Computed values

formula & system & functional & remark & isotropic part of the ⁷⁵As hyperfine interaction [MHz] & b(⁷⁵As) (anisotropic hf term, A∥ = a + 2b) [MHz] \\
\hline
GaAs & vacancy–As defect pair (VGa–AsGa), charge -2, spin 1/2, about Cs symmetry, nucleus: As with 3 Ga at 2.47 to 2.51 Å and 1 As at 2.54 Å, 4.19 Å from the atom with the most spin, mean of 2 alike & HSE06 hybrid DFT & the isotropic part lacks core polarization; in a test radical the isotropic part was over 25% off the all-electron value & 177 & 47.9 \\